DFT results

According to r2SCAN+rVV10, a neutral vacancy on the magnesium sublattice (next to 12 Co and 4 Mg) in Mg3HfCo8 (space group P3m1) (relative to the pure elements, supercell of 36 atoms) (remark: doubtful: it includes the strain energy of another functional's geometry) has an energy of formation of 2.34 eV.

At the LDA level, a neutral phosphorus antisite on the antimony site (site 2 of 2) in In4P2AsSb (space group Cm) (relative to the pure elements, supercell of 32 atoms) (remark: doubtful: it includes the strain energy of another functional's geometry) shows an energy of formation of -0.07 eV.

According to HSE06, a neutral zirconium antisite on the tin site in a sheet of ZrSn2Se6 (relative to the pure elements, supercell of 36 atoms) has an energy of formation of -3.67 eV.

According to r2SCAN, a neutral Mo vacancy in TaNb2W4Mo (space group Pmmm) (32-atom cell, from the pure elements) has an energy of formation of 3.75 eV.

At the PBEsol level, a neutral ruthenium antisite on the gold site in RuAuZn2 (space group P4/mmm) (relative to the pure elements, supercell of 32 atoms) shows an energy of formation of 1.90 eV.

At the r2SCAN level, a neutral vacancy on the silicon sublattice (site 2 of 5) in Zr2Ti6Si7Ge (space group Cm) (relative to the pure elements, supercell of 32 atoms) shows an energy of formation of 2.63 eV.

At the PET-OMAD-S (machine-learned potential) level, a neutral Se-on-Sn antisite (site 3 of 3) in HfSn3S3Se5 (space group P3m1) (36-atom cell, from the pure elements) (remark: doubtful: it includes the strain energy of another functional's geometry) shows an energy of formation of 1.75 eV.

According to r2SCAN+SOC, a neutral vacancy on the zinc sublattice in Zr2AuZn (space group P4/mmm) (relative to the pure elements, supercell of 32 atoms) (remark: doubtful: it includes the strain energy of another functional's geometry) has an energy of formation of 2.06 eV.

According to PBEsol, a neutral As-on-In antisite (site 2 of 4) in In4Al3P3As4 (space group P1) (42-atom cell, from the pure elements) has an energy of formation of 1.49 eV.

At the r2SCAN level, a neutral interstitial hydrogen atom in Be12Au (space group I4/mmm) (52-site supercell, μ_Au at the Au-rich limit) shows an energy of formation of 1.24 eV.

At the PET-OMat-S (machine-learned potential) level, a neutral native nitrogen interstitial in TiNb3C2N2 (space group I4/mmm) (relative to the pure elements, supercell of 32 atoms) shows an energy of formation of 3.03 eV.

According to PBEsol, a neutral Mn vacancy in Mn2RuC6N6 (space group P-31m) (30-atom cell, from the pure elements) has an energy of formation of 1.52 eV.

At the WC level, a neutral vacancy on the barium sublattice in Ba2H3I (space group P-3m1) (relative to the pure elements, supercell of 24 atoms) (remark: doubtful: it includes the strain energy of another functional's geometry) shows an energy of formation of 3.35 eV.

At the r2SCAN level, a neutral vacancy on the copper sublattice (site 2 of 3) in NiCu5Al6 (space group Cmmm) (relative to the pure elements, supercell of 36 atoms) shows an energy of formation of 0.07 eV.

According to HSE06, a neutral nickel antisite on the cobalt site (next to 7 Co and 5 Ni) in Co4Ni3 (space group P6_3/m) (28-site supercell, μ_Ni at the Ni-rich limit) (remark: doubtful: it includes the strain energy of another functional's geometry) has an energy of formation of -0.88 eV.

According to PET-MAD-S 1.6 (machine-learned potential), a neutral native cadmium interstitial in MgCd3SeTe3 (space group R3m) (relative to the pure elements, supercell of 32 atoms) has an energy of formation of 1.92 eV.

At the optPBE-vdW level, a neutral copper antisite on the germanium site in tricopper germanide (space group P6_3/mmc) (24-site supercell, μ_Cu at the Cu-rich limit) shows an energy of formation of 0.02 eV.

At the HSE06 level, a neutral nickel antisite on the iron site (next to 4 Fe and 8 Ni) in CrFe5Ni6 (space group C2/m) (relative to the pure elements, supercell of 24 atoms) (remark: doubtful: it includes the strain energy of another functional's geometry) shows an energy of formation of -0.72 eV.

At the optB88-vdW level, a neutral vacancy on the niobium sublattice (site 1 of 4) in TaNb7As3P5 (space group C2) (relative to the pure elements, supercell of 32 atoms) (remark: doubtful: it includes the strain energy of another functional's geometry) shows an energy of formation of 3.73 eV.

At the HSE06+D3(BJ) level, a neutral vacancy on the zirconium sublattice (next to 4 S and 2 Se) in Hf2Zr2S3Se5 (space group P1) (relative to the pure elements, supercell of 24 atoms) (remark: doubtful: it includes the strain energy of another functional's geometry) shows an energy of formation of 7.42 eV.

At the r2SCAN level, a neutral Nb-on-Zr antisite in ZrNb2N3 (space group P-6m2) (48-atom cell, from the pure elements) shows an energy of formation of 1.06 eV.

At the PET-OMat-S+D3(BJ) (machine-learned potential) level, a neutral Al vacancy (next to 4 As) in GaAl3PAs3 (space group P3m1) (32-atom cell, from the pure elements) shows an energy of formation of 3.62 eV.

According to r2SCAN, a neutral vacancy on the nitrogen sublattice (site 4 of 5) in Ga3Al3N5P (space group Pm) (relative to the pure elements, supercell of 24 atoms) has an energy of formation of 3.49 eV.

At the HSE06 level, a neutral vacancy on the oxygen sublattice (site 2 of 4) in α-niobium(IV) oxide (48-site supercell, μ_O at the O-rich limit) (remark: doubtful: it includes the strain energy of another functional's geometry) shows an energy of formation of 6.63 eV.

At the r2SCAN level, a neutral vacancy on the rubidium sublattice (4-fold site) in Rb3PtO4 (space group I4/mmm) (relative to the pure elements, supercell of 32 atoms) shows an energy of formation of 3.10 eV.

According to SevenNet-l3i5 (machine-learned potential), a neutral vacancy on the iridium sublattice in IrGe2 (space group Fm-3m) (24-site supercell, μ_Ge at the Ge-rich limit) has an energy of formation of 0.56 eV.

At the PBEsol level, a neutral vacancy on the germanium sublattice in Ca2SnGeSe4 (space group P2/m) (relative to the pure elements, supercell of 32 atoms) shows an energy of formation of 1.17 eV.

At the SCAN level, a neutral native boron interstitial in hexagonal hafnium diboride (24-site supercell, μ_Hf at the Hf-rich limit) (remark: doubtful: it includes the strain energy of another functional's geometry) shows an energy of formation of 8.33 eV.

At the PET-MAD-S 1.6 (machine-learned potential) level, a neutral vacancy on the rhodium sublattice (4-fold site) in Sr2Rh3AgSb4 (space group P-4m2) (relative to the pure elements, supercell of 30 atoms) shows an energy of formation of 0.17 eV.

At the SevenNet-0+D3(BJ) (machine-learned potential) level, a neutral Br vacancy in tetragonal BiOBr (space group P4/nmm) (24-atom cell, from the pure elements) shows an energy of formation of 2.32 eV.

At the optB86b-vdW level, a neutral native platinum interstitial in BaPtBiO6 (space group P312) (relative to the pure elements, supercell of 27 atoms) (remark: doubtful: it includes the strain energy of another functional's geometry) shows an energy of formation of -1.07 eV.

According to r2SCAN, a neutral gallium antisite on the silicon site (4-fold site) in La2Ni4GaSi3 (space group P-4m2) (relative to the pure elements, supercell of 30 atoms) has an energy of formation of 0.36 eV.